{"formula": "beta-N₄Si₃", "case": "Re substituting for Si (ReSi), net spin moment: 0 μB for charge -1, 1 μB for charge -2, metastable defect configuration for charge -2", "xc": "HSE06 hybrid DFT", "remark": "one charge is never the lowest (negative U); such values missed their lab check", "emission linewidth at 0 K for hole capture by the -2 charge state [eV]": 0.50}
{"formula": "GaN", "case": "substitutional Tc on the Ga site, net spin 1 μB at charge +1 and 0 μB at charge 0", "xc": "HISS", "remark": "such values missed their lab check", "spectral width of the emission at T = 0 K (e⁻ capture, initial q = +1) [eV]": 0.45, "emission linewidth at 0 K for hole capture by the 0 charge state [eV]": 0.45}
{"formula": "diamond cubic Si", "sg": "Fd-3m", "case": "interstitial Ge, net spin 0 μB at charge 0 and 1 μB at charge -1", "xc": "HISS", "remark": "such values missed their lab check", "emission linewidth at 0 K for hole capture by the -1 charge state [eV]": 0.09}
{"formula": "monoclinic HfO₂", "case": "Au interstitial defect (Auᵢ), spin state with total moment 0 μB for defect charge +3 and 1 μB for defect charge +2", "xc": "DD-r2SCAN", "remark": "one charge is never the lowest (negative U); the host also self-traps holes; such values missed their lab check", "emission linewidth at 0 K for hole capture by the +2 charge state [eV]": 0.58}
{"formula": "4H-SiC", "sg": "P63mc", "case": "Cr on Si's site, on the quasi-cubic site of Si, net spin 3 μB at charge -1 and 4 μB at charge -2", "xc": "r2SCAN meta-GGA", "remark": "one charge would lose its carrier to a band; such values missed their lab check", "emission linewidth at 0 K for hole capture by the -2 charge state [eV]": 0.36}
{"formula": "alpha-Al₂O₃", "sg": "R-3c", "case": "Pd substituting for Al (PdAl), spin state with total moment 0 μB for defect charge +1 and 1 μB for defect charge 0", "xc": "r2SCAN meta-GGA", "remark": "such values missed their lab check", "spectral width of the emission at T = 0 K (e⁻ capture, initial q = +1) [eV]": 0.72, "emission linewidth at 0 K for hole capture by the 0 charge state [eV]": 0.68}
{"formula": "α-quartz SiO2", "sg": "P3221", "case": "Sb on Si's site, net spin 1 μB at charge 0 and 0 μB at charge -1, in a metastable form at charge 0", "xc": "HISS", "remark": "such values missed their lab check", "spectral width of the emission at T = 0 K (e⁻ capture, initial q = 0) [eV]": 0.64, "emission linewidth at 0 K for hole capture by the -1 charge state [eV]": 0.61}
{"formula": "InGaZnO₄ (indium gallium zinc oxide)", "sg": "P2/m", "case": "N interstitial defect (Nᵢ), ordered-cation model, N↑ − N↓ equivalent to 0 μB at q = +3 and 1 μB at q = +2", "xc": "DD-r2SCAN", "remark": "an unsure charge correction; such values missed their lab check", "spectral width of the emission at T = 0 K (e⁻ capture, initial q = +3) [eV]": 0.57}